Calculations on Bi1 Ge1 O6 Sb1 (P312) with DFT-HSE06 yield a net spin moment of 0.00 μB/atom.
Calculations on Cr4 N5 Zr1 (I4/m) with DFT-r2SCAN yield a calculated density of 6.33 g cm⁻³, a signed distance to the hull of all other phases (positive above) of 59 meV per atom, a cohesive energy of the solid of 5.38 eV atom⁻¹ and a density of states at the Fermi energy of 0.23 per eV per atom.